First-principles data

Compound & Symmetry & Case & Method & avg. NN distance r$_{NN}$ [Å] & Average Sn-site bond length (6 nearest neighbors) [Å] \\
\hline
ordered Sr$_{0.5}$Ca$_{0.5}$SnO$_3$ & Imm2 & lattice fixed to that of SrCaRu$_2$O$_6$ & LDA & 2.029 & 1.978 \\